When a PKA on the As sublattice of InGaAs2 (CuAu-ordered zinc blende structure, bonded to 2 Ga and 2 In, 144-atom cell at 0 K, kicked along [-1 0.89 0.53], 12° from pointing at a bonded neighbour, on a line that passes 0.5 Å from the Ga atom 2.4 Å ahead, one trajectory after a recoil of 10.9 eV) is calculated with r2SCAN molecular dynamics, the time at which the potential energy reaches its maximum is 222.3 fs, the PKA displacement magnitude Δr at maximum E_pot is 0.62 Å, the shortest As-As interatomic distance in the supercell during the trajectory is 3.11 Å, the closest approach between any arsenic atom and any gallium atom in the cell is 1.78 Å, the closest approach between any arsenic atom and any indium atom in the cell is 2.27 Å and the shortest Ga-Ga interatomic distance in the supercell during the trajectory is 2.68 Å.
We ran r2SCAN meta-GGA on an In atom (bonded to 6 O at 2.11 to 2.25 Å) in In-Zn-O in the amorphous phase (In:Zn at. ratio 2:1) (defect-free, quenched sample 7) (remark: such values missed their lab check, which had only other elements; a learned potential made the glass) and found that its ¹¹⁵In NMR quadrupolar coupling parameter C_Q is 121 MHz and its η_Q is 0.74.
We ran LC-ωPBE-D3(BJ)/SMD//B3LYP-D4 on the aqueous SiF3-OSi(OH)3 + H3PO4 reaction (Si–O cleavage, SiO2 cluster model) (6 further explicit waters, etchant at 1 mol/L, associative path) (remark: this method missed its lab check) and found that its free energy of the pre-reaction complex with respect to the isolated reactants at 25 °C is 19.5 kJ/mol, its relative free energy ΔG of the adduct IM1 at 25 °C (separated reactants taken as zero) is 10.9 kJ/mol, its Gibbs free energy of TS2 (Si–O bond formation) relative to the separated reactants at 25 °C is 24.3 kJ/mol, its free energy of intermediate 2 (an adduct) with respect to the isolated reactants at 25 °C is 4.9 kJ/mol, its ΔG‡ for H transfer via TS3 measured from the separated reactants at 25 °C is 23.2 kJ/mol and its ΔG(separated reactants → adduct IM3) at 25 °C is 16.7 kJ/mol.
We ran HSE06 hybrid DFT on a Ge dangling bond bonded to two O atoms and one Ge atom near the interface between GeO2 and Ge(001) in model 2 (1.1 Å into the amorphous GeO2 from interface 1, total charge 0, reaction: Ge-H → bare Ge + H on a nearby anion) (remark: one path at one site in one model; an end point may not be fully relaxed; not checked against measurements) and found that its energy barrier from the initial state to the transition state is 1.12 eV.
When an O atom (bonded to 2 In and 2 Zn at 1.94 to 2.23 Å) in amorphous In-Ga-Zn oxide (In:Ga:Zn = 2:1:1) (defect-free, quenched sample 8) is calculated with r2SCAN meta-GGA (remark: such values missed their lab check; a learned potential made the glass), the ¹⁷O NMR quadrupolar coupling parameter C_Q is 2.34 MHz and the η_Q is 0.83.
We ran r2SCAN meta-GGA on a Ga atom (bonded to 4 O; 3.79 Å from the defect) at an O vacancy (charge 0; the missing O was bonded to 3 Ga; nearest metals Ga at 1.4 Å, Ga at 1.7 Å, Ga at 2.4 Å, Zn at 3.4 Å and Zn at 3.7 Å) in Ga-Zn-O in the amorphous phase (Ga:Zn at. ratio 1:2) (remark: such values missed their lab check; a learned potential made the glass; includes a lasting rearrangement of the glass) and found that its ⁷¹Ga quadrupole coupling constant (C_Q) is 25.1 MHz and its η_Q is 0.71.
When a Si atom occupying a Hf lattice site next to a Ga atom occupying a Hf lattice site in HfZrO4 (space group Pc) (polar orthorhombic phase, Hf and Zr in alternate (001) planes, charge 0, spin 1/2, about C1 symmetry, nucleus: Zr with 7 O at 2.04 to 2.33 Å, 3.45 Å from the atom with the most spin) is calculated with r2SCAN on HSE06 geometries (remark: a lower, rearranged state exists; the sign means little, as η is near 1), the e²qQ/h (⁹¹Zr) is -30.5 MHz.
When the etch step (*O)SiF3 + HF(g) → *OH + SiF4(g) (HF breaking the last Si-O back bond; once the site has reacted with 2 HF) on amorphous SiO2 with a surface F coverage of 4.1 nm⁻² (at the Si that starts bonded to F at 1.56, F at 1.57, F at 1.57 and O at 1.60 Å, whose 1.60 Å bond breaks, 1.45 nm² cell) is calculated with r2SCAN+rVV10 (remark: one patch of a glass that a learned potential made; one site of one small amorphous model; the surface is metastable, as it has a lower form), the change in the slab's outward dipole per simulation cell on going from the unreacted surface to the saddle point is 0.05 e Å and the outward surface dipole change per cell from before to after the step, with any gas-phase product removed is 0.17 e Å.
We ran LAK on r2SCAN geometries on an O atom (bonded to 2 In and 1 Zn; 3.10 Å from the defect) at an O vacancy (charge 0; the missing O was bonded to 1 In and 3 Zn; nearest metals Zn at 1.6 Å, Zn at 1.8 Å, Zn at 1.8 Å, In at 2.6 Å and Zn at 3.1 Å) in In-Zn-O in the amorphous phase (In:Zn at. ratio 1:3) (remark: such values missed their lab check; a learned potential made the glass) and found that its ¹⁷O NMR quadrupolar coupling parameter C_Q is 5.82 MHz.
When a single Al adatom at an A step (with a square microfacet) of Re(0001) is calculated with transition-state theory on PBEsol with r2SCAN+rVV10's prefactor (remark: the same calculation in r2SCAN+rVV10 missed its lab check on barriers; the prefactor is assumed, and may be tenfold off), the rate constant k(25 °C) per path for descent of the step by the exchange mechanism is 650 s⁻¹, the rate constant k(100 °C) per path for descent of the step by the exchange mechanism is 58000 s⁻¹, the rate constant k(250 °C) per path for descent of the step by the exchange mechanism is 9.7e+06 s⁻¹ and the rate constant k(400 °C) per path for descent of the step by the exchange mechanism is 1.7e+08 s⁻¹.
We ran ωB97M-V/SMD//B3LYP-D4 on the second transition state in the aqueous oxidation of the Ge-Si bond of Ge(OH)F2-SiH3 (a cluster model of SiGe) by peracetic acid (3 further explicit waters, etchant at 1 mol/L, multistep oxidation; at this point: 2 H transfers) and found that its partial charge on the central Ge from IAO population analysis is 0.92 e and its q_IAO(leaving Si) is 1.01 e.
We ran RPBE on r2SCAN geometries on vacancy-assisted Rh migration in hexagonal Ti3SiC2 (space group P6_3/mmc) (on Si's site, paired with a vacancy of Si) (remark: the same calculation in r2SCAN missed its lab check; a lower path may be missing) and found that its E_a for diffusion at constant c_v is 0.76 eV.
We ran r2SCAN meta-GGA on orthorhombic Cu3Sn (space group Pmmn) (D0a structure, axes b < c < a, in tension along [100], other stresses relaxed) and found that its relative change in volume ΔV/V_0 under 10.6% tensile strain is 2.8 %, its relative change in volume ΔV/V_0 under 11.2% tensile strain is 2.7 % and its relative change in volume ΔV/V_0 under 12.5% tensile strain is 2.5 %.
We ran HSE06 hybrid DFT on a Cl atom occupying an O lattice site next to an Al atom occupying a Zr lattice site in monoclinic ZrO2 (space group P2_1/c) (charge +1, spin 1/2, on the O site with 3 Zr at a mean 2.09 Å, about C1 symmetry, nucleus: O with 3 Zr at 2.06 to 2.15 Å, 2.73 Å from the atom with the most spin) (remark: this charge is never the stable one) and found that its a_iso(¹⁷O) is -2.88 MHz, its electron–nuclear dipolar coupling constant T for ¹⁷O (A∥ = A_iso + 2T) is -3.71 MHz, its quadrupolar coupling constant χ of oxygen-17 is -0.57 MHz, its quadrupolar asymmetry parameter η_Q is 0.82, its N↑ − N↓ in the atom's Voronoi cell is 0.019 electrons and its atomic s spin population ρ_s (PAW sphere) is 0.001 electrons.
We ran HSE06 hybrid DFT on Cl on C's site next to Mg on Si's site in 4H-SiC (space group P63mc) (in its lowest form at each charge) (remark: not checked against measurements) and found that its hydrostatic strain-induced shift in formation energy for charge state q = +1 at ΔV/V = -1.5%, with E_F at the valence band maximum is 337 meV, its hydrostatic strain-induced shift in formation energy for charge state q = +1 at ΔV/V = +1.5%, with E_F at the valence band maximum is -333 meV, its formation enthalpy change of the defect in charge state +1 with -2% equibiaxial strain in the (001) plane, Fermi energy at the valence-band edge is 848 meV, its formation enthalpy change of the defect in charge state +1 with +2% equibiaxial strain in the (001) plane, Fermi energy at the valence-band edge is -698 meV, its change in defect formation energy at -1% strain under uniaxial stress along [100] for charge state +1, most favorable orientation, Fermi level at the VBM is 197 meV and its change in defect formation energy at +1% strain under uniaxial stress along [100] for charge state +1, most favorable orientation, Fermi level at the VBM is -166 meV.
When a Ga atom (with a share of the trapped electrons; neighbours O at 1.89, 2.05 and 2.08 Å; H at 2.08 Å; nearest metal Ga at 2.77 Å; 1.44 Å from the defect) at an O vacancy holding one H (charge -1; as H on metal; the missing O was bonded to 4 Ga; nearest metals Ga at 1.4 Å, Ga at 1.8 Å, Ga at 2.3 Å, Ga at 2.5 Å and Ga at 3.3 Å) in amorphous In-Ga oxide (In:Ga = 1:5) is calculated with LAK ΔSCF on r2SCAN geometries (remark: not checked against measurements; a learned potential made the glass; it may ionize in a larger cell; metals trap two of the electrons, and in HSE06 such forms are almost never as stable as charge +1; without the cell's charged background, about 0.2 eV higher per unit of positive charge), the Ga 2p binding energy relative to the average for gallium in the defect-free film is -0.77 eV.
We ran r2SCAN on r2SCAN+rVV10 geometries on a surface O atom (bonded to H and Hf, and to Ga of the adsorbate; accepting an H bond from O; 0.3 Å below the adsorbate-free surface's top heavy atom) beside the adsorbed product of the step O-H* + GaMe3 → O-GaMe2* + CH4 on hydroxylated monoclinic HfO2(-111), with 2.3 terminal OH, 2.3 bridging OH and 2.3 H2O per nm² (coverage 0.76 per nm²) (remark: the product may have lower forms) and found that its ground-state Bader charge of O is -1.31 e and its atoms-in-molecules (AIM) charge on O with the core vacancy present and its charge counted is -0.93 e.
When F on O's site next to P on Si's site in ZrSiO4 (space group I41/amd) (charge 0, atom: F with 2 Zr at 2.08 to 2.22 Å and 2 O at 2.41 to 2.47 Å, part of the defect) is calculated with r2SCAN ΔSCF (remark: such values missed their lab check, which had only other elements), the F 1s core-level binding energy shift relative to substitutional F on the O site in charge state +1 is -3.29 eV, the initial-state F 1s binding-energy shift with respect to the F_O defect with charge +1 is -2.83 eV and the final-state component of the F 1s CLS (vs. F_O with q = +1) is -0.46 eV.
When a Zn atom occupying an Al lattice site next to a C atom occupying an O lattice site in α-Al2O3 (in its lowest form at each charge) is calculated with HSE06 hybrid DFT (remark: not checked against measurements), the (2+/+) double donor level above the valence band is 3.03 eV, the pressure derivative of the (+2/+1) level position above the valence-band maximum is -13 meV/GPa and the pressure coefficient of the (+2/+1) transition level relative to the conduction band, as depth below the CBM is 64 meV/GPa.
We ran GGA-PBEsol on an ordered alloy with Ta substituting for 1 of 16 W atoms in W (space group Im-3m) (neutral W15Ta cell of symmetry Pm-3m, in tension along [100], other stresses relaxed) (remark: not checked against measurements; earlier instabilities weren't tested) and found that its tensile σ_ideal (first true-stress peak) is 30.2 GPa and its nominal tensile strain at the stress maximum is 15 %.
We ran r2SCAN meta-GGA on substitutional As (on Si sites) at the metastable coincidence interface of tetragonal MoSi2(110) and low-quartz SiO2(0001) terminated by O (one solute atom per 1.59 nm², matched at 9:7 surface cells, rotated by 19°, SiO2 strained by 4.4% and 4%) (remark: this method missed its lab check; an idealized interface, with no sites tried inside the SiO2; the partner has distorted; the clean interface may be only metastable; may not be fully relaxed; the host has moments that may be an artifact; the conductor would break within itself first; the fracture surfaces are metastable; the bare oxygen-rich face may have a lower form) and found that its Rice-Wang strengthening energy per solute atom (positive = strengthening, negative = embrittling), solute remaining on the MoSi2 surface is -1.44 eV and its change in interfacial work of separation ΔW_sep per area, solute on the MoSi2 side after fracture is -0.14 J m⁻².
We ran r2SCAN+rVV10//rev-vdW-DF2 on the elementary step NH3* → NH2* + H* on CoAl(110) (Al/Co termination, AlCl precoverage 6.6 nm⁻²) (0.91 nm² cell) (remark: the same calculation in rev-vdW-DF2 missed its lab check on clean surfaces' barriers; the slab's lower magnetic state isn't used) and found that its activation energy from the adsorbed reactant is 1.04 eV, its reverse E_a relative to isolated adsorbed products is 1.28 eV and its change in apparent activation energy relative to the clean surface, both measured from the gas phase is 0.22 eV.
When the gas-phase F/N(CH3)2 exchange between MoF5 and Al(N(CH3)2)3 yielding Mo(N(CH3)2)F4 and Al(N(CH3)2)2F is calculated with transition-state theory with Eckart tunneling on r2SCAN-D4//ωB97X-D3(BJ) (remark: not checked against measurements; in ωB97M-V at 300 °C it's limited by collisions, so only an upper bound; a lower saddle may exist; overstated, as the saddle lies below the reactants; the pair may be trapped as a complex), the log10 k_HPL at 100 °C (k in cm³/molecule/s) is -9.6, the log10 k_HPL at 200 °C (k in cm³/molecule/s) is -9.6, the log10 k_HPL at 300 °C (k in cm³/molecule/s) is -9.5 and the log10 k_HPL at 400 °C (k in cm³/molecule/s) is -9.5.
We ran r2SCAN with HSE06 band edges on a N atom occupying a Sb lattice site in cubic Al8SbAs7 (space group F-43m) (an ordered alloy, in the growth that favours it most, with chemical potentials relative to the elements of -2.71 eV for N and 0 eV for Sb) (remark: not checked against measurements) and found that its formation energy at the VBM for charge state 0 is 1.66 eV and its defect formation energy at mid-gap is 1.66 eV.